First-principles data

orthorhombic SnSiO4 (Cmmm, no. 65), (010) slab, 9.7 Å film; PBEsol; surface energy σ 1.33 J m-2
tetragonal MgZrRuIn (P4mm, no. 99), (110) slab, 11.6 Å film; optB88-vdW (remark: doubtful: it includes the strain energy of another functional's geometry); surface energy σ 1.49 J m-2